Computed values

| Crystal | Space group | System | Method | Remark | Result |
|---|---|---|---|---|---|
| monoclinic ZrO₂ | - | substitutional gallium on the zirconium site (Ga_Zr), charge -1 | r2SCAN + T-matrix | not checked against measurements; the defect's scattering is probably a little low; a charged defect's resonance can depend on the cell's size; the host's anharmonic force constants fit less well than usual | lowest phonon resonance frequency (sharp or broad resonance) in the scattering phase shifts 6.6 THz |
| wurtzite AlN | - | interstitial nitrogen complexed with substitutional yttrium on the aluminum site (Nᵢ–Y_Al), charge -1, atom: Y with 6 N at 2.18 to 2.83 Å, part of the defect | PBEsol ΔSCF on r2SCAN geometries | such values missed their lab check, which had only other elements | Y 3d core-level binding energy shift relative to substitutional Y on the Al site in charge state 0 -1.23 eV |
| gaseous Zr(NH2)2 | - | name: diamidozirconium | binary-encounter-Bethe (BEB) theory on Hartree-Fock orbitals with an ωB97M-V threshold | not checked against measurements; its ionization threshold is unsure; a ground state's spin is unsure; spin-contaminated | total electron-impact ionization cross section at 8 eV 0.990 Å²; total electron-impact ionization cross section at 10 eV 1.95 Å²; total electron-impact ionization cross section at 12 eV 2.94 Å² |
| gallium zinc oxide (amorphous, 1 Ga per 2 Zn) | - | Ga atom (neighbours O at 1.83, 1.84, 1.89 and 1.91 Å; nearest metal Zn at 3.09 Å; 4.34 Å from the defect) at an O vacancy with one H 2.1 Å away (charge 0; as H on metal; the missing O was bonded to 1 Ga and 3 Zn; the metals nearest to the vacant site are Ga at 1.7 Å, Zn at 2.1 Å, Zn at 2.4 Å, Zn at 2.4 Å and Zn at 3.3 Å) | HSE06 on r2SCAN geometries | not checked against measurements; a learned potential made the glass; it may ionize in a larger cell; this method's Ga and In couplings were 30 to 70% too small in two measured radicals; the isotropic part lacks core polarization; this form is never the stable one in HSE06 | isotropic component of the ⁶⁹Ga hyperfine coupling tensor 117 MHz; principal value of A(⁶⁹Ga) with the smallest magnitude 113 MHz; principal ⁶⁹Ga hyperfine coupling constant of intermediate magnitude 113 MHz; principal ⁶⁹Ga hyperfine coupling constant of largest magnitude 123 MHz |
| bare α-Al2O3(0001) | - | reaction Ti(OiPr)4 → Ti(OiPr)3* + OiPr* (dissociative adsorption), 1.37 nm² cell | r2SCAN+rVV10 | - | ZPE contribution to the adsorption energy of the intact reactant 0.03 eV; ZPE(product) − ZPE(separated reactants) 0.02 eV |
| 4H-SiC | P6₃mc | substitutional magnesium on the silicon site complexed with substitutional boron on the silicon site (Mg_Si–B_Si), on the quasi-cubic site of Si and the quasi-cubic site of Si, net spin 2 μB at charge +1 and 3 μB at charge 0 | DD-r2SCAN | the spin is unsure; a lower electronic state was found; from an extrapolated curve; such barriers missed their lab check, and real ones can be far lower | classical thermal barrier for electron capture from the 1D configuration-coordinate model, starting charge state +1 2.01 eV |
| Si(CH₃)(OH)₂-NHSiH₃ + 2 HF reaction (aqueous, Si-N cleavage, SiCN cluster model) | - | 3 further explicit waters, etchant at 1 mol/L, its parts already together, associative path | ωB97M-V/SMD//B3LYP-D4 | this method missed its lab check; ωB97M-V's Si-N barriers are far below those from measured etch rates | ΔG‡ at 25 °C (maximum rise in G from the reactants or any prior minimum) 38.9 kJ/mol; per-bond log10 TST rate (rate in s⁻¹) for 1 M preassociated etchant at T = 25 °C 6.0 |
| wurtzite BeO | P6₃mc | substitutional gallium on the beryllium site (Ga_Be), charge -1, no free-carrier scattering, 1e20 defects/cm³ | HSE06 (partly with r2SCAN force constants) + T-matrix and Boltzmann transport | the same calculation in r2SCAN missed its lab check on dopants that give free carriers; the defect's scattering is probably a little low | average rate of phonon scattering by defects at 3 THz 290 ns⁻¹; average rate of phonon scattering by defects at 4 THz 96 ns⁻¹; average rate of phonon scattering by defects at 6 THz 120 ns⁻¹; average rate of phonon scattering by defects at 8 THz 180 ns⁻¹; average rate of phonon scattering by defects at 12 THz 180 ns⁻¹; average rate of phonon scattering by defects at 16 THz 210 ns⁻¹ |
| m-HfO₂ | - | substitutional tin on the hafnium site complexed with substitutional tin on the hafnium site (Sn_Hf–Sn_Hf), charge +1, spin 1/2, about C1 symmetry, nucleus: Sn with 7 O at 2.03 to 2.36 Å, part of the defect, 2.17 Å from the atom with the most spin | PBEsol on HSE06 geometries | - | spin density integrated over the atom's Voronoi cell -0.005 electrons |
| Mo((CH₃)₃CN)2(N(CH₃)₂)2* dissociating to Mo((CH₃)₃CN)2(CH₃NCH₂)(N(CH₃)₂)* + H* on Mo(321) with θ(O) = 7.8 nm⁻² | - | 1.67 nm² cell | r2SCAN+rVV10//rev-vdW-DF2 | the same calculation in rev-vdW-DF2 missed its lab check on clean surfaces' barriers; the layer rearranges into a higher form than its reference, and a lower one may exist; it may split as it lands | Ea from the adsorbed reactant 0.81 eV |
| the reaction CH3CH(CH3)OH* → CH3C(CH3)OH* + H* on Ru(0001) precovered with 1.9 (Cp) per nm² | - | 1.59 nm² cell | optB88-vdW//rev-vdW-DF2 | the same calculation in rev-vdW-DF2 missed its lab check on clean surfaces' barriers | Ea from the adsorbed reactant 1.06 eV |
| amorphous In-Ga-Zn oxide (In:Ga:Zn = 2:1:2) | - | O atom (bonded to 3 In and 1 Zn; 3.72 Å from the defect) at an O vacancy holding one H (charge -1; as H on metal; the missing O was bonded to 2 In and 2 Zn; nearest metals In at 2.0 Å, Zn at 2.0 Å, In at 2.1 Å, Zn at 2.3 Å and Ga at 3.4 Å) | LAK on r2SCAN geometries | such values missed their lab check; a learned potential made the glass; it may ionize in a larger cell; metals trap two of the electrons, and in HSE06 such forms are almost never as stable as charge +1 | ¹⁷O NMR quadrupolar coupling parameter C_Q 2.30 MHz |